Simulation summary

r2SCAN meta-GGA gives MnAu8Cu2 [C2/m] a formation energy of -0.10 eV/atom. GGA-PBEsol predicts that La_Ba (14-fold site) in Al3Ba3Ga2 [P63/mmc] (on 1 of 12 sublattice sites) has a ΔE_sub of -0.48 eV. r2SCAN+rVV10 predicts that a 2D form of AsP3 (remark: doubtful) has a conduction band minimum below the vacuum level of 3.98 eV. PET-OMat-S (machine-learned potential) gives LaCoNiP2 [I-4m2] a polycrystalline shear modulus in the Voigt-Reuss-Hill approximation of 41.57 GPa, a Hill-averaged Young's modulus of 110.7 GPa, a stiffness matrix element C11 of 210.5 GPa, a stiffness matrix element C12 of 58.39 GPa, a stiffness matrix element C13 of 90.77 GPa and a stiffness matrix element C33 of 113.6 GPa. HSE06 hybrid DFT gives a neutral Ir vacancy in IrCuAl6 [P4/mmm] (32-atom cell, from the pure elements) (remark: doubtful: it includes the strain energy of another functional's geometry) a defect formation energy of 2.31 eV. MS-PBEl predicts that Al8Nb3Ti [Cm] (remark: doubtful: it includes the strain energy of another functional's geometry) has a formation energy of -0.37 eV/atom. GGA-PBEsol predicts that CGe4Si9 [Cm] has an a-axis length of 16.42 Å, a lattice constant b of 3.774 Å and a unit-cell parameter c of 9.272 Å. GGA-PBEsol gives a HgK2Te2(110) slab [C2/m] (slab thickness = 14.6 Å) a mean nearest-neighbour distance of 2.942 Å, a slab thickness d between the centres of the outermost atoms of 12.71 Å and a minimum interatomic distance of 2.611 Å. SevenNet-0 (machine-learned potential) gives CGe4Si2Sn [P1] a formation energy of 0.21 eV/atom. MACE-MPA-0 (machine-learned potential) gives Cu4MnS5 [I-4] a formation energy of -0.33 eV/atom. HISS predicts that a CdPb4S5(100) slab [Immm] (slab thickness = 8.2 Å) (remark: doubtful: the cells may differ in a second way, such as a distortion that only some of them made, so their differences needn't come from the stated change) has an E_vac − E_VBM of 5.33 eV. BLYP predicts that Fe_Sn in α-Sn [Fd-3m] (12.5% Fe doping) has a DOS near E_F (about ±0.4 eV) of 0.680 states/eV per atom, a spin polarization around the Fermi energy of -24.56 %, a net spin magnetic moment per cell of 2.943 μB and a maximum local spin moment of 2.800 μB. GGA-PBEsol predicts that BiBr3La2O6Sn3 [Cm] has an electron band mass of 0.85 m_0. evGW0@PBEsol gives a sheet of PbSnS2 [P21/c] (1 layer) a theoretical minimum direct band gap of 2.820 eV. r2SCAN meta-GGA gives neutral H_i in Cu2Si [P-62m] (periodic cell with 27 atoms) a maximum host-atom displacement Δr_max of 0.186 Å. HSE12 gives the (110) surface of Ir2Sn3 [C2/c] (10.3 Å film) a theoretical electronic band gap of 0.00 eV. PET-MAD-S 1.6 (machine-learned potential) gives Hf_Nb in NbSnTi2 [P42/mmc] (on 1 of 8 sublattice sites) a ΔE_sub of 0.04 eV. HSE06 hybrid DFT predicts that Au4Ba7Ca4Zr [Imm2] (two solute atoms far from each other) (remark: doubtful: it includes the strain energy of another functional's geometry) has a defect–defect interaction energy (negative if attractive) of -0.135 eV. r2SCAN meta-GGA predicts that a BCPdY(100) slab [P4/nmm] (slab thickness = 5.6 Å) has a DOS near E_F (about ±0.2 eV) of 0.324 states/eV per atom. mBEEF predicts that neutral V_Li in double perovskite AlH6K2Li (periodic cell with 40 atoms) has a theoretical widest gap in the density of states around E_F of 3.401 eV and a theoretical ε(lowest unoccupied) − ε(highest occupied) of 0.000 eV. r2SCAN+SOC gives neutral Au_Ga (site 3 of 3) in AgAu3Ga4Y2 [P-4m2] (periodic cell with 30 atoms) a DOS near E_F (about ±0.4 eV) of 0.419 states/eV per atom. GGA-PBEsol gives CrRh5 [P-62m] a K_0 of 297 GPa. r2SCAN meta-GGA gives a (001)-oriented film of Al8Ir2Rh (thickness: approx. 11 Å, indexing: ordered cell, substitution: Ga for outermost Al) a DOS near E_F (about ±0.2 eV) of 0.218 states/eV per atom. r2SCAN meta-GGA gives a Ga5La4Y(110) slab [P4/mmm] (slab thickness = 10.3 Å) a work function of 2.87 eV.